First-principles data

[r2SCAN+rVV10] BaLa3Ga4 (Pmm2): bulk modulus = 35 GPa
[r²SCAN] Ba2SrO3 (Immm), (130) slab: ionization energy = 3.21 eV
[r²SCAN] LaYN2 (Pna21), (010) slab: surface energy = 1.08 J/m²
[HSE06, with the vacuum from r2SCAN+rVV10] AlSn2I3Cl4 (P-3), (0001) slab: ionisation energy by HSE06 = 7.15 eV, electron affinity by HSE06 at the most stable face = 5.08 eV
[r2SCAN+rVV10] Pd37Se6 (Amm2) (remark: the magnetic order is undecided): magnetic moment = 0.18 μB per atom
[r²SCAN] Ni9Pd4SiTe25 (P3): shear modulus = 20 GPa, Young's modulus = 53 GPa
[r²SCAN] Tb6InSi2 (Immm): bulk modulus = 62 GPa
[r²SCAN] Mg4Rh2Te7 (P63/mmc): volume = 24.7 Å³ per atom